Simulation summary

[DFT-r2SCAN] 4H-SiC, Zn_Si, polytype 4H, h site of the Si sublattice, defect charge -1, spin moment 1 μB (remark: rough, as its electronic state depends on the k-points): displacement of Zn from the lattice site = 0.07 Å